{"formula": "CaLaNi", "sg": "Immm", "xc": "r2SCAN+rVV10", "bulk modulus B [GPa]": 26.0}
{"formula": "AgVOF₄", "sg": "No. 14", "xc": "r²SCAN", "bulk modulus B [GPa]": 25.7}
{"formula": "BiCuO₂", "sg": "No. 11", "xc": "r2SCAN+rVV10", "bulk modulus B [GPa]": 52.9}
{"formula": "InNbTeO₅(TeO₃)", "sg": "No. 29", "xc": "r²SCAN", "bulk modulus B [GPa]": 75.0}